Relaxed structures from a DFT study of these cases:
- a 2-atom In cluster on Rh(111)
- a single In adatom on Rh(111)
- a 3-atom In cluster on Rh(111)
- a 4-atom In cluster on Rh(111)
- a 5-atom In cluster on Rh(111)
- a 6-atom In cluster on Rh(111)

They can include metastable forms and reference structures, such as a clean host or a free molecule. Learned potentials proposed many of the starting structures, and made any amorphous part.

A slab (In5Rh64, net moment 2.5 μB), relaxed in r2SCAN+rVV10 with the first 32 atoms held:
69
Lattice="10.7147 0 0 5.3573 9.2792 0 0 0 25.1" pbc="T T F"
Rh 1.339 0.774 2
Rh 4.019 0.774 2
Rh 6.696 0.774 2
Rh 9.376 0.774 2
Rh 2.679 3.093 2
Rh 5.357 3.093 2
Rh 8.036 3.093 2
Rh 10.715 3.093 2
Rh 4.019 5.412 2
Rh 6.696 5.412 2
Rh 9.376 5.412 2
Rh 12.054 5.412 2
Rh 5.357 7.732 2
Rh 8.036 7.732 2
Rh 10.715 7.732 2
Rh 13.393 7.732 2
Rh 2.679 1.546 4.187
Rh 5.357 1.546 4.187
Rh 8.036 1.546 4.187
Rh 10.715 1.546 4.187
Rh 4.019 3.866 4.187
Rh 6.696 3.866 4.187
Rh 9.376 3.866 4.187
Rh 12.054 3.866 4.187
Rh 5.357 6.186 4.187
Rh 8.036 6.186 4.187
Rh 10.715 6.186 4.187
Rh 13.393 6.186 4.187
Rh 6.696 8.506 4.187
Rh 9.376 8.506 4.187
Rh 12.054 8.506 4.187
Rh 14.733 8.506 4.187
Rh 2.68 0.01 6.336
Rh 8.04 0.008 6.345
Rh 1.349 2.316 6.336
Rh 6.694 2.326 6.346
Rh 5.361 4.634 6.346
Rh 10.709 4.636 6.343
Rh 13.389 4.634 6.336
Rh 4.027 6.959 6.345
Rh 9.37 6.956 6.343
Rh 12.048 6.956 6.348
Rh 10.708 9.278 6.336
Rh 4.023 2.322 6.353
Rh 9.366 2.331 6.353
Rh 8.035 4.639 6.354
Rh 6.702 6.945 6.354
Rh 16.066 9.276 6.354
Rh 6.687 0.718 8.499
Rh 1.34 0.773 8.499
Rh 4.013 0.771 8.504
Rh 9.381 0.758 8.516
Rh 2.675 3.09 8.504
Rh 10.754 3.077 8.507
Rh 3.966 5.432 8.499
Rh 12.049 5.417 8.505
Rh 5.347 7.745 8.516
Rh 10.715 7.726 8.505
Rh 13.392 7.732 8.501
Rh 8.042 7.774 8.506
Rh 5.346 3.086 8.578
Rh 8.04 3.082 8.554
Rh 6.689 5.421 8.554
Rh 9.375 5.413 8.563
In 6.701 2 10.746
In 5.082 4.802 10.746
In 9.62 3.695 10.75
In 8.01 6.484 10.75
In 7.343 4.239 12.729

A slab (In5Rh64), relaxed in RPBE with the first 32 atoms held:
69
Lattice="10.9002 0 0 5.4501 9.4399 0 0 0 25.5347" pbc="T T F"
Rh 1.362 0.787 2.035
Rh 4.088 0.787 2.035
Rh 6.812 0.787 2.035
Rh 9.538 0.787 2.035
Rh 2.725 3.147 2.035
Rh 5.45 3.147 2.035
Rh 8.175 3.147 2.035
Rh 10.9 3.147 2.035
Rh 4.088 5.506 2.035
Rh 6.812 5.506 2.035
Rh 9.538 5.506 2.035
Rh 12.262 5.506 2.035
Rh 5.45 7.866 2.035
Rh 8.175 7.866 2.035
Rh 10.9 7.866 2.035
Rh 13.625 7.866 2.035
Rh 2.725 1.573 4.259
Rh 5.45 1.573 4.259
Rh 8.175 1.573 4.259
Rh 10.9 1.573 4.259
Rh 4.088 3.933 4.259
Rh 6.812 3.933 4.259
Rh 9.538 3.933 4.259
Rh 12.262 3.933 4.259
Rh 5.45 6.293 4.259
Rh 8.175 6.293 4.259
Rh 10.9 6.293 4.259
Rh 13.625 6.293 4.259
Rh 6.812 8.653 4.259
Rh 9.538 8.653 4.259
Rh 12.262 8.653 4.259
Rh 14.988 8.653 4.259
Rh 2.728 0.007 6.438
Rh 5.445 0.001 6.441
Rh 8.178 0.009 6.445
Rh 1.37 2.359 6.439
Rh 4.093 2.363 6.45
Rh 2.723 4.715 6.44
Rh 10.895 4.717 6.447
Rh 4.097 7.077 6.445
Rh 9.532 7.077 6.447
Rh 12.258 7.077 6.443
Rh 16.346 9.437 6.449
Rh 6.809 2.366 6.451
Rh 9.53 2.37 6.456
Rh 5.454 4.714 6.451
Rh 8.175 4.72 6.459
Rh 6.818 7.068 6.456
Rh 6.806 0.74 8.649
Rh 1.362 0.786 8.63
Rh 4.082 0.784 8.636
Rh 9.545 0.769 8.648
Rh 2.72 3.143 8.636
Rh 4.043 5.524 8.649
Rh 12.263 5.514 8.636
Rh 5.439 7.882 8.648
Rh 10.907 7.862 8.636
Rh 13.623 7.865 8.632
Rh 5.436 3.138 8.717
Rh 8.18 3.136 8.684
Rh 10.934 3.135 8.654
Rh 6.806 5.516 8.684
Rh 9.541 5.508 8.705
Rh 8.182 7.901 8.654
In 6.824 2.049 10.972
In 9.767 3.752 10.975
In 5.187 4.886 10.972
In 8.133 6.582 10.975
In 7.47 4.313 13.229

A slab (In6Rh64), relaxed in PBEsol with the first 32 atoms held:
70
Lattice="10.692 0 0 5.346 9.2596 0 0 0 25.047" pbc="T T F"
Rh 1.336 0.772 1.996
Rh 4.01 0.772 1.996
Rh 6.682 0.772 1.996
Rh 9.356 0.772 1.996
Rh 2.673 3.087 1.996
Rh 5.346 3.087 1.996
Rh 8.019 3.087 1.996
Rh 10.692 3.087 1.996
Rh 4.01 5.401 1.996
Rh 6.682 5.401 1.996
Rh 9.356 5.401 1.996
Rh 12.028 5.401 1.996
Rh 5.346 7.716 1.996
Rh 8.019 7.716 1.996
Rh 10.692 7.716 1.996
Rh 13.365 7.716 1.996
Rh 2.673 1.543 4.178
Rh 5.346 1.543 4.178
Rh 8.019 1.543 4.178
Rh 10.692 1.543 4.178
Rh 4.01 3.858 4.178
Rh 6.682 3.858 4.178
Rh 9.356 3.858 4.178
Rh 12.028 3.858 4.178
Rh 5.346 6.173 4.178
Rh 8.019 6.173 4.178
Rh 10.692 6.173 4.178
Rh 13.365 6.173 4.178
Rh 6.682 8.488 4.178
Rh 9.356 8.488 4.178
Rh 12.028 8.488 4.178
Rh 14.702 8.488 4.178
Rh 5.345 0.007 6.331
Rh 8.023 0.003 6.338
Rh 10.69 0.006 6.336
Rh 1.342 2.306 6.321
Rh 4.008 2.31 6.333
Rh 6.681 2.311 6.326
Rh 9.355 2.323 6.325
Rh 2.678 4.63 6.331
Rh 5.345 4.631 6.332
Rh 8.022 4.632 6.342
Rh 10.688 4.629 6.334
Rh 4.011 6.947 6.338
Rh 6.691 6.946 6.317
Rh 9.351 6.947 6.329
Rh 12.022 6.939 6.322
Rh 8.016 9.257 6.335
Rh 4.012 0.737 8.508
Rh 1.342 0.784 8.491
Rh 6.687 0.767 8.487
Rh 9.358 0.794 8.512
Rh 2.647 3.105 8.498
Rh 5.35 3.083 8.496
Rh 8.018 3.085 8.53
Rh 10.718 3.072 8.489
Rh 3.988 5.399 8.495
Rh 6.664 5.403 8.498
Rh 9.373 5.397 8.512
Rh 12.042 5.404 8.486
Rh 5.338 7.727 8.499
Rh 8.012 7.729 8.536
Rh 10.729 7.735 8.489
Rh 13.353 7.705 8.501
In 3.909 2.251 10.721
In 14.605 8.557 10.737
In 9.572 3.779 10.758
In 6.549 3.863 10.78
In 6.547 6.959 10.783
In 9.574 7.048 10.751

A slab (In6Rh64), relaxed in PBEsol with the first 32 atoms held:
70
Lattice="10.692 0 0 5.346 9.2596 0 0 0 25.047" pbc="T T F"
Rh 1.336 0.772 1.996
Rh 4.01 0.772 1.996
Rh 6.682 0.772 1.996
Rh 9.356 0.772 1.996
Rh 2.673 3.087 1.996
Rh 5.346 3.087 1.996
Rh 8.019 3.087 1.996
Rh 10.692 3.087 1.996
Rh 4.01 5.401 1.996
Rh 6.682 5.401 1.996
Rh 9.356 5.401 1.996
Rh 12.028 5.401 1.996
Rh 5.346 7.716 1.996
Rh 8.019 7.716 1.996
Rh 10.692 7.716 1.996
Rh 13.365 7.716 1.996
Rh 2.673 1.543 4.178
Rh 5.346 1.543 4.178
Rh 8.019 1.543 4.178
Rh 10.692 1.543 4.178
Rh 4.01 3.858 4.178
Rh 6.682 3.858 4.178
Rh 9.356 3.858 4.178
Rh 12.028 3.858 4.178
Rh 5.346 6.173 4.178
Rh 8.019 6.173 4.178
Rh 10.692 6.173 4.178
Rh 13.365 6.173 4.178
Rh 6.682 8.488 4.178
Rh 9.356 8.488 4.178
Rh 12.028 8.488 4.178
Rh 14.702 8.488 4.178
Rh -0.001 -0.001 6.331
Rh 2.672 -0.001 6.341
Rh 8.02 0.003 6.331
Rh 1.336 2.314 6.341
Rh 4.005 2.312 6.326
Rh 6.679 2.309 6.323
Rh 9.355 2.311 6.326
Rh 5.339 4.629 6.323
Rh 8.031 4.636 6.333
Rh 10.688 4.631 6.334
Rh 13.361 4.626 6.332
Rh 4.012 6.944 6.331
Rh 6.679 6.946 6.326
Rh 9.355 6.941 6.334
Rh 12.034 6.948 6.313
Rh 10.687 9.258 6.332
Rh 1.337 0.772 8.5
Rh 4.027 0.771 8.539
Rh 6.684 0.776 8.482
Rh 9.332 0.771 8.541
Rh 2.682 3.102 8.539
Rh 5.344 3.085 8.472
Rh 7.977 3.095 8.484
Rh 10.692 3.101 8.497
Rh 4.014 5.401 8.482
Rh 6.669 5.361 8.484
Rh 9.355 5.401 8.52
Rh 12.047 5.438 8.482
Rh 5.333 7.696 8.541
Rh 8.031 7.708 8.497
Rh 10.733 7.714 8.482
Rh 13.369 7.719 8.472
In 2.688 1.551 10.79
In 9.163 2.583 10.76
In 11.892 4.153 10.763
In 6.816 6.645 10.76
In 9.542 8.219 10.763
In 15.977 9.225 10.788

A slab (In6Rh64), relaxed in PBEsol with the first 32 atoms held:
70
Lattice="10.692 0 0 5.346 9.2596 0 0 0 25.047" pbc="T T F"
Rh 1.336 0.772 1.996
Rh 4.01 0.772 1.996
Rh 6.682 0.772 1.996
Rh 9.356 0.772 1.996
Rh 2.673 3.087 1.996
Rh 5.346 3.087 1.996
Rh 8.019 3.087 1.996
Rh 10.692 3.087 1.996
Rh 4.01 5.401 1.996
Rh 6.682 5.401 1.996
Rh 9.356 5.401 1.996
Rh 12.028 5.401 1.996
Rh 5.346 7.716 1.996
Rh 8.019 7.716 1.996
Rh 10.692 7.716 1.996
Rh 13.365 7.716 1.996
Rh 2.673 1.543 4.178
Rh 5.346 1.543 4.178
Rh 8.019 1.543 4.178
Rh 10.692 1.543 4.178
Rh 4.01 3.858 4.178
Rh 6.682 3.858 4.178
Rh 9.356 3.858 4.178
Rh 12.028 3.858 4.178
Rh 5.346 6.173 4.178
Rh 8.019 6.173 4.178
Rh 10.692 6.173 4.178
Rh 13.365 6.173 4.178
Rh 6.682 8.488 4.178
Rh 9.356 8.488 4.178
Rh 12.028 8.488 4.178
Rh 14.702 8.488 4.178
Rh 2.681 0.007 6.327
Rh 8.014 0.01 6.327
Rh 10.693 0.004 6.327
Rh 4.018 2.307 6.323
Rh 6.679 2.309 6.335
Rh 9.352 2.317 6.33
Rh 12.031 2.322 6.332
Rh 5.35 4.63 6.335
Rh 8.025 4.629 6.337
Rh 10.694 4.63 6.34
Rh 13.354 4.632 6.339
Rh 4.006 6.936 6.327
Rh 6.689 6.937 6.329
Rh 9.362 6.946 6.331
Rh 12.023 6.948 6.33
Rh 10.692 9.258 6.332
Rh 6.686 0.737 8.508
Rh 1.329 0.769 8.48
Rh 4.002 0.775 8.486
Rh 9.373 0.763 8.479
Rh 2.696 3.063 8.49
Rh 5.318 3.106 8.499
Rh 8.018 3.078 8.502
Rh 10.697 3.079 8.539
Rh 4.024 5.407 8.491
Rh 6.662 5.412 8.491
Rh 9.345 5.406 8.51
Rh 12.036 5.412 8.518
Rh 5.348 7.719 8.472
Rh 7.978 7.745 8.488
Rh 10.684 7.729 8.536
Rh 13.414 7.74 8.477
In 6.545 2.236 10.723
In 12.315 3.812 10.74
In 9.102 7.072 10.735
In 12.273 7.162 10.731
In 9.196 3.826 10.761
In 10.773 5.509 12.828

A slab (In6Rh64, net moment 3.4 μB), relaxed in r2SCAN+rVV10 with the first 32 atoms held:
70
Lattice="10.7147 0 0 5.3573 9.2792 0 0 0 25.1" pbc="T T F"
Rh 1.339 0.774 2
Rh 4.019 0.774 2
Rh 6.696 0.774 2
Rh 9.376 0.774 2
Rh 2.679 3.093 2
Rh 5.357 3.093 2
Rh 8.036 3.093 2
Rh 10.715 3.093 2
Rh 4.019 5.412 2
Rh 6.696 5.412 2
Rh 9.376 5.412 2
Rh 12.054 5.412 2
Rh 5.357 7.732 2
Rh 8.036 7.732 2
Rh 10.715 7.732 2
Rh 13.393 7.732 2
Rh 2.679 1.546 4.187
Rh 5.357 1.546 4.187
Rh 8.036 1.546 4.187
Rh 10.715 1.546 4.187
Rh 4.019 3.866 4.187
Rh 6.696 3.866 4.187
Rh 9.376 3.866 4.187
Rh 12.054 3.866 4.187
Rh 5.357 6.186 4.187
Rh 8.036 6.186 4.187
Rh 10.715 6.186 4.187
Rh 13.393 6.186 4.187
Rh 6.696 8.506 4.187
Rh 9.376 8.506 4.187
Rh 12.054 8.506 4.187
Rh 14.733 8.506 4.187
Rh 8.035 0.001 6.347
Rh 4.011 2.316 6.34
Rh 6.689 2.311 6.338
Rh 9.373 2.315 6.34
Rh 5.346 4.637 6.339
Rh 8.046 4.645 6.346
Rh 10.71 4.639 6.347
Rh 13.387 4.636 6.347
Rh 4.018 6.958 6.347
Rh 6.691 6.959 6.34
Rh 9.373 6.955 6.347
Rh 12.059 6.962 6.324
Rh 10.708 9.275 6.348
Rh 16.07 9.278 6.345
Rh 12.05 2.317 6.356
Rh 8.032 9.277 6.356
Rh 1.338 0.773 8.527
Rh 6.695 0.776 8.507
Rh 5.352 3.09 8.497
Rh 7.991 3.101 8.504
Rh 10.711 3.109 8.525
Rh 4.019 5.41 8.507
Rh 6.681 5.369 8.504
Rh 9.373 5.411 8.534
Rh 12.07 5.449 8.504
Rh 8.048 7.722 8.525
Rh 10.754 7.728 8.504
Rh 13.396 7.734 8.497
Rh 4.031 0.769 8.564
Rh 9.352 0.774 8.566
Rh 2.681 3.106 8.564
Rh 5.346 7.712 8.566
In 2.702 1.56 10.81
In 9.171 2.583 10.78
In 11.923 4.169 10.784
In 6.822 6.651 10.78
In 9.572 8.239 10.784
In 16.004 9.24 10.807

A slab (In6Rh64), relaxed in RPBE with the first 32 atoms held:
70
Lattice="10.9002 0 0 5.4501 9.4399 0 0 0 25.5347" pbc="T T F"
Rh 1.362 0.787 2.035
Rh 4.088 0.787 2.035
Rh 6.812 0.787 2.035
Rh 9.538 0.787 2.035
Rh 2.725 3.147 2.035
Rh 5.45 3.147 2.035
Rh 8.175 3.147 2.035
Rh 10.9 3.147 2.035
Rh 4.088 5.506 2.035
Rh 6.812 5.506 2.035
Rh 9.538 5.506 2.035
Rh 12.262 5.506 2.035
Rh 5.45 7.866 2.035
Rh 8.175 7.866 2.035
Rh 10.9 7.866 2.035
Rh 13.625 7.866 2.035
Rh 2.725 1.573 4.259
Rh 5.45 1.573 4.259
Rh 8.175 1.573 4.259
Rh 10.9 1.573 4.259
Rh 4.088 3.933 4.259
Rh 6.812 3.933 4.259
Rh 9.538 3.933 4.259
Rh 12.262 3.933 4.259
Rh 5.45 6.293 4.259
Rh 8.175 6.293 4.259
Rh 10.9 6.293 4.259
Rh 13.625 6.293 4.259
Rh 6.812 8.653 4.259
Rh 9.538 8.653 4.259
Rh 12.262 8.653 4.259
Rh 14.988 8.653 4.259
Rh 0.001 0 6.449
Rh 8.178 0.002 6.449
Rh 4.08 2.355 6.444
Rh 6.807 2.353 6.439
Rh 9.54 2.356 6.447
Rh 5.441 4.719 6.439
Rh 8.187 4.727 6.447
Rh 13.619 4.713 6.447
Rh 4.091 7.081 6.449
Rh 6.811 7.083 6.446
Rh 12.267 7.082 6.429
Rh 10.892 9.438 6.448
Rh 12.258 2.357 6.464
Rh 10.896 4.716 6.455
Rh 9.533 7.078 6.455
Rh 8.171 9.437 6.464
Rh 6.811 0.79 8.637
Rh 5.445 3.144 8.631
Rh 8.133 3.153 8.639
Rh 4.09 5.503 8.637
Rh 6.797 5.467 8.639
Rh 12.279 5.538 8.637
Rh 10.936 7.865 8.638
Rh 13.627 7.867 8.632
Rh 1.36 0.785 8.669
Rh 4.098 0.78 8.705
Rh 9.514 0.788 8.708
Rh 2.724 3.159 8.705
Rh 10.896 3.162 8.693
Rh 9.533 5.503 8.672
Rh 5.439 7.845 8.707
Rh 8.187 7.855 8.692
In 2.765 1.596 11.015
In 9.261 2.652 11.012
In 12.14 4.316 11.017
In 6.929 6.696 11.012
In 9.805 8.356 11.016
In 16.259 9.386 11.014

A slab (In6Rh64, net moment 3.4 μB), relaxed in r2SCAN+rVV10 with the first 32 atoms held:
70
Lattice="10.7147 0 0 5.3573 9.2792 0 0 0 25.1" pbc="T T F"
Rh 1.339 0.774 2
Rh 4.019 0.774 2
Rh 6.696 0.774 2
Rh 9.376 0.774 2
Rh 2.679 3.093 2
Rh 5.357 3.093 2
Rh 8.036 3.093 2
Rh 10.715 3.093 2
Rh 4.019 5.412 2
Rh 6.696 5.412 2
Rh 9.376 5.412 2
Rh 12.054 5.412 2
Rh 5.357 7.732 2
Rh 8.036 7.732 2
Rh 10.715 7.732 2
Rh 13.393 7.732 2
Rh 2.679 1.546 4.187
Rh 5.357 1.546 4.187
Rh 8.036 1.546 4.187
Rh 10.715 1.546 4.187
Rh 4.019 3.866 4.187
Rh 6.696 3.866 4.187
Rh 9.376 3.866 4.187
Rh 12.054 3.866 4.187
Rh 5.357 6.186 4.187
Rh 8.036 6.186 4.187
Rh 10.715 6.186 4.187
Rh 13.393 6.186 4.187
Rh 6.696 8.506 4.187
Rh 9.376 8.506 4.187
Rh 12.054 8.506 4.187
Rh 14.733 8.506 4.187
Rh 2.686 0.008 6.343
Rh 8.03 0.011 6.341
Rh 10.715 0.005 6.347
Rh 4.027 2.31 6.336
Rh 9.372 2.322 6.345
Rh 12.056 2.327 6.347
Rh 4.016 6.95 6.342
Rh 6.702 6.95 6.346
Rh 9.38 6.959 6.345
Rh 12.048 6.962 6.344
Rh 10.713 9.276 6.349
Rh 6.692 2.313 6.351
Rh 5.361 4.64 6.354
Rh 8.043 4.639 6.354
Rh 10.716 4.64 6.355
Rh 13.38 4.642 6.354
Rh 6.699 0.737 8.536
Rh 1.331 0.773 8.507
Rh 4.011 0.777 8.51
Rh 9.391 0.767 8.506
Rh 2.703 3.068 8.51
Rh 5.329 3.111 8.524
Rh 8.032 3.084 8.527
Rh 4.03 5.417 8.515
Rh 6.676 5.422 8.517
Rh 9.363 5.417 8.54
Rh 5.359 7.735 8.499
Rh 7.993 7.763 8.508
Rh 13.441 7.758 8.493
Rh 10.719 3.091 8.566
Rh 12.061 5.424 8.554
Rh 10.704 7.741 8.564
In 6.554 2.243 10.747
In 9.217 3.82 10.781
In 12.357 3.803 10.76
In 9.102 7.096 10.755
In 12.308 7.227 10.751
In 10.814 5.536 12.801

A slab (In6Rh64), relaxed in RPBE with the first 32 atoms held:
70
Lattice="10.9002 0 0 5.4501 9.4399 0 0 0 25.5347" pbc="T T F"
Rh 1.362 0.787 2.035
Rh 4.088 0.787 2.035
Rh 6.812 0.787 2.035
Rh 9.538 0.787 2.035
Rh 2.725 3.147 2.035
Rh 5.45 3.147 2.035
Rh 8.175 3.147 2.035
Rh 10.9 3.147 2.035
Rh 4.088 5.506 2.035
Rh 6.812 5.506 2.035
Rh 9.538 5.506 2.035
Rh 12.262 5.506 2.035
Rh 5.45 7.866 2.035
Rh 8.175 7.866 2.035
Rh 10.9 7.866 2.035
Rh 13.625 7.866 2.035
Rh 2.725 1.573 4.259
Rh 5.45 1.573 4.259
Rh 8.175 1.573 4.259
Rh 10.9 1.573 4.259
Rh 4.088 3.933 4.259
Rh 6.812 3.933 4.259
Rh 9.538 3.933 4.259
Rh 12.262 3.933 4.259
Rh 5.45 6.293 4.259
Rh 8.175 6.293 4.259
Rh 10.9 6.293 4.259
Rh 13.625 6.293 4.259
Rh 6.812 8.653 4.259
Rh 9.538 8.653 4.259
Rh 12.262 8.653 4.259
Rh 14.988 8.653 4.259
Rh 2.733 0.006 6.443
Rh 8.17 0.009 6.442
Rh 10.9 0.004 6.444
Rh 4.096 2.351 6.441
Rh 12.264 2.367 6.448
Rh 5.454 4.721 6.45
Rh 4.082 7.072 6.445
Rh 6.82 7.072 6.447
Rh 9.545 7.081 6.45
Rh 12.256 7.083 6.449
Rh 10.9 9.439 6.45
Rh 6.811 2.355 6.458
Rh 9.533 2.364 6.452
Rh 8.181 4.716 6.458
Rh 10.9 4.72 6.459
Rh 13.613 4.721 6.455
Rh 1.354 0.782 8.636
Rh 4.08 0.79 8.643
Rh 9.553 0.776 8.636
Rh 4.099 5.512 8.649
Rh 6.79 5.516 8.647
Rh 5.451 7.87 8.631
Rh 13.665 7.889 8.644
Rh 6.816 0.755 8.669
Rh 2.742 3.123 8.653
Rh 8.172 3.136 8.691
Rh 10.906 3.143 8.709
Rh 5.423 3.166 8.659
Rh 9.522 5.511 8.671
Rh 12.27 5.513 8.683
Rh 8.139 7.893 8.655
Rh 10.893 7.875 8.709
In 6.604 2.255 10.975
In 9.406 3.917 10.992
In 12.606 3.887 10.988
In 9.27 7.214 10.98
In 12.524 7.288 10.974
In 11.009 5.608 13.32
